Calculated properties

Q: What does optPBE-vdW give for a neutral Pd vacancy (site 4 of 7) in Pd13Ni2 (P-1) (30-atom cell, Ni-rich) (remark: doubtful: it includes the strain energy of another functional's geometry)?
A: The defect formation energy is 1.05 eV.

Q: What does DFT-PBEsol give for gallium on the zinc site in ordered Cd0.75Zn0.25S0.75Se0.25 (Cm, no. 8) (1 in 4)?
A: The substitution energy is 0.99 eV.

Q: What does DFT-HSE06 give for the (010) facet of lanthanum ruthenium silicide LaRuSi2 (P21/m, no. 11) (8.2 Å film)?
A: The computed band gap is 0.00 eV.

Q: What does DFT-HSE06 give for the (11-20) facet of sodium terbium sulfide NaTbS2 (R-3m, no. 166) (7.9 Å film)?
A: The electron affinity χ is 2.17 eV.